DFT results

An In atom (bonded to 6 O; 3.68 Å from the defect) at an O vacancy holding two H (charge 0; as two H on metals; the missing O was bonded to 4 In; nearest metals In at 2.1 Å, In at 2.2 Å, In at 2.7 Å, In at 3.0 Å and In at 3.5 Å) in amorphous InZnO_x (In/Zn = 2/1) was studied in DFT (r2SCAN) (remark: such values missed their lab check, which had only other elements; a learned potential made the glass; the structure isn't a minimum in HSE06), where its quadrupole coupling C_Q of ¹¹⁵In equals -75 MHz and its field-gradient asymmetry η equals 0.67. the gas-phase reaction Al(CH3CH(CH2)CH3)2(hfac) → Al(CH3CH(CH2)CH3)2 + hfac (hfac: hexafluoroacetylacetonate) was studied in r2SCAN+rVV10//PBE0-D3(BJ) (remark: not checked against measurements), where its reaction enthalpy at 298 K equals 575.9 kJ/mol. Within DFT (PBEsol), adsorbed atomic H on the (111) surface of Cu [Fm-3m] (unreconstructed, with the A step (close-packed, with a square microfacet), on the vicinal (557) surface with terraces 12.4 Å wide, one H per 7.6 Å of step, with H in the terrace's middle, in an hcp hollow, bonded to 3 Cu of the terrace) (remark: not checked against measurements) is found to have an energy relative to its best terrace site of 0.03 eV. gaseous InCl2(OSiH3) (name: dichloro(siloxo)indium) was studied in CCSD(T)//ωB97X-D3(BJ) (remark: not checked against measurements; the ion is at best metastable), where its adiabatic ionization energy equals 10.11 eV. the aqueous equilibrium [Zr(OH)4(H2O)2] + HSO3⁻ + H⁺ ⇌ [Zr(SO3)(OH)2(H2O)4] (ligand, in any protonation state: sulfite) was studied in ωB97M-V/SMD//B3LYP-D4 with 12 explicit outer waters (remark: not checked against measurements, and ωB97M-V/SMD's mean absolute error on binding constants is 1.8 log units), where its log10 of the equilibrium constant at 25 °C equals 11.7 and its standard Gibbs energy of reaction at 25 °C equals -66.8 kJ/mol. Interstitial H in alpha-Al2O3 [R-3c] (charge +1) was studied in hybrid DFT (HSE06), where its distance from H to Al (the 3rd nearest Al) equals 2.30 Å and its stretching force constant between H and Al (the 3rd nearest Al) equals 2.4 eV/Å². Within rev-vdW-DF2, CH3CHCH adsorbed on Hf/N-terminated HfN(100) (remark: the program warned about an electronic state) is found to have a net Bader charge on the adsorbate of -0.68 e, a work function change on adsorption (one adsorbate per 1.03 nm²) of 0.19 eV and a highest harmonic wavenumber of the adsorbate of 3002 cm-1. Within DFT (r2SCAN), an O atom (neighbours Ga at 1.87 Å (which has 5 O), Ga at 1.95 Å (5 O), In at 2.11 Å (3 O); 3.83 Å from the defect) at an O vacancy holding one H (charge 0; as H on metal; the missing O was bonded to 1 In and 3 Ga; nearest metals Ga at 2.1 Å, In at 2.1 Å, Ga at 2.3 Å, Ga at 2.4 Å and Ga at 3.3 Å) in amorphous InGaO_x (In/Ga = 1/2) (remark: not checked against measurements; a learned potential made the glass; this form is never the stable one in HSE06) is found to have an isotropic ¹⁷O hyperfine coupling of -41.3 MHz, a principal ¹⁷O hyperfine value (smallest in size) of -31.1 MHz, a principal ¹⁷O hyperfine value (middle in size) of -31.3 MHz and a principal ¹⁷O hyperfine value (largest in size) of -61.3 MHz. Interstitial O next to interstitial O in beta-Si3N4 [P63/m] (charge -1, spin 1/2, about C1 symmetry, nucleus: Si with 1 O at 1.59 Å and 3 N at 1.69 to 1.71 Å, 1.71 Å from the atom with the most spin) was studied in DD-PBE0 on HSE06 geometries, where its net spin on the atom (in its Voronoi cell) equals -0.001 electrons. AlN (wurtzite), Zn content 8.33% and Ti content 8.33% of cation sites ((0001) growth plane, +1% biaxial strain, one quasi-random Al40Zn4Ti4N48 simulation cell, free of domain walls) was studied in r2SCAN+rVV10 (remark: not checked against measurements), where its piezoelectric constant e33 equals 1.98 C/m², its piezoelectric constant e31 equals -0.53 C/m², its piezoelectric constant e15 equals -0.20 C/m² and its piezoelectric constant e31,f of a clamped film equals -1.27 C/m². Within CCSD(T)//ωB97X-D3(BJ), the F⁻ + MnO2⁺ ion-pair channel of gas-phase MnO2F under electron impact (remark: not checked against measurements; some of this molecule's thresholds have a large triples correction; a ground state's spin is unsure; spin-contaminated) is found to have a thermochemical threshold energy at 0 K of 11.28 eV. AlN (wurtzite), Ca content 16.7% and Sn content 16.7% of cation sites (cell and ions relaxed to zero stress, single Al32Ca8Sn8N48 SQS cell) was studied in r2SCAN+rVV10, where its effective coordination number of N equals 3.5 and its mean bond length of N equals 1.945 Å. O2* → 2 O* on O-precovered Rh(111) (6.0 O/nm²) (supercell area of 1.01 nm²) was studied in r2SCAN+rVV10//rev-vdW-DF2 (remark: the same calculation in rev-vdW-DF2 missed its lab check on clean surfaces' barriers; the slab's lower magnetic state isn't used), where its activation barrier from the adsorbed reactant equals 0.56 eV, its reverse activation barrier from the separately adsorbed products equals 2.73 eV and its energy of the transition state less that on the clean surface, both relative to the gas equals 0.73 eV. the gas-phase dissociative electron attachment e⁻ + YF3 → YF2 + F⁻ was studied in B2GP-PLYP-D3(BJ)//ωB97X-D3(BJ) (remark: not checked against measurements), where its thermochemical threshold energy at 0 K equals 3.28 eV. Within rev-vdW-DF2, W(CO)6/(2×2)-O/Ru(0001) with a quarter monolayer of hcp-site O (molecular adsorption, coverage 0.99 nm⁻²) (remark: at best metastable, as a reacted form is lower in r2SCAN+rVV10) is found to have a shortest bond from adsorbate W to surface Ru of 2.83 Å. the reaction MoOF3(g) → MoOF2(g) + F(g) was studied in r2SCAN-D4//ωB97X-D3(BJ) (remark: not checked against measurements), where its bond dissociation energy at 0 K equals 4.85 eV. Within PBEsol ΔSCF on r2SCAN+rVV10 geometries, a B atom (bonded to 3 F, and to N of the surface) of intact adsorbed BF3 on AlN(0001) with 0.75 ML NH2 and 0.25 ML NH3 together capping every top Al atom (surface coverage 1.00 nm⁻²) (remark: not checked against measurements; the slab has an unscreened polarization field) is found to have a core-level B 1s binding-energy shift (relative to B bonded to 3 F in gaseous BF3) of -5.18 eV. a shorted capacitor of tetragonal (P4mm) PbTiO3 (001) between Rh-ended RhAl(001) electrodes (16 cation planes thick, ending in TiO2 below and PbO above, CsCl-type RhAl strained to fit the film, abrupt single-domain model, polarized toward the top interface, planes counted from the interface that the polarization points away from) was studied in r2SCAN+rVV10 (remark: not checked against measurements; the electrode is strained by up to 7.8%), where its density of states at the Fermi level in cation plane 1 equals 0.039 per eV per cation, its density of states at the Fermi level in cation plane 2 equals 0.0038 per eV per cation, its density of states at the Fermi level in cation plane 3 equals 0.00094 per eV per cation, its density of states at the Fermi level in cation plane 4 equals 0.00014 per eV per cation, its density of states at the Fermi level in cation plane 5 equals 3e-05 per eV per cation and its density of states at the Fermi level in cation plane 6 equals 9e-06 per eV per cation. Within PBE0-D3(BJ) on r2SCAN+rVV10 geometries, one He atom in amorphous HfSiO4 (at one cell's bottleneck, in a ring of 2 Hf, 4 Si and 6 O atoms, centred 1.93 Å from the nearest atom of the undisturbed glass, closest contact He to O 2.18 Å) (remark: not checked against measurements; a learned potential made the glass) is found to have a barrier to permeation (highest point of the easiest path through the glass, relative to the free gas) of 0.51 eV and a barrier to diffusion (highest point of the easiest path through the glass, relative to the lowest site) of 0.54 eV. Within hybrid DFT (HSE06), yttrium substituting for tin in rutile SnO2 (energetically preferred configuration in each charge state) (remark: not checked against measurements) is found to have a relaxation volume (charge +1, Fermi level at the valence band top) of 11.3 Å³ and a relaxation volume (charge +1, Fermi level at the conduction band bottom) of 20.2 Å³. [Zn(C2H4NO2)(OH)(H2O)3] in aqueous solution (octahedral, singlet, ligand bound by 1 amine N and 1 carboxyl O; ligand, in any protonation state: glycinate) was studied in ωB97M-V/SMD//B3LYP-D4 with 12 explicit outer waters, where its total intrinsic atomic orbital charge on the outer waters equals -0.14 e. Within hybrid DFT (HSE06), aluminum substituting for yttrium in C-type Y2O3 (energetically preferred configuration in each charge state) (remark: not checked against measurements) is found to have a transition level above valence band (0/-1) of 5.33 eV, a pressure coefficient of the transition level's height above the valence band (0/-1) of 21 meV/GPa and a pressure coefficient of the transition level's depth below the conduction band (0/-1) of 8 meV/GPa. the reaction iPr-amd* → CH3CH(CH3)NC(CH2)NCH(CH3)CH3* + H* on Si-terminated NiSi2(111) (iPr-amd: N,N'-diisopropylacetamidinate) was studied in harmonic transition-state theory on rev-vdW-DF2 (remark: this method missed its lab check on barriers), where its log10 of the forward rate constant in s⁻¹ (200 °C) equals 5.4, its log10 of the forward rate constant in s⁻¹ (300 °C) equals 6.7, its log10 of the forward rate constant in s⁻¹ (400 °C) equals 7.6 and its log10 of the backward rate constant in s⁻¹ (300 °C, per site at unit coverages) equals 6.1. Within RPBE, an interstitial oxygen impurity at the 31° asymmetrical (-5 -3 4)/(-3 2 1) boundary in CuAl2 (θ phase) (rank 3 among 88 sites, lowest MLIP energy first, solute density 0.91 nm⁻²) (remark: not checked against measurements) is found to have a segregation energy from its most stable site in bulk CuAl2 (negative if bound) of 0.02 eV.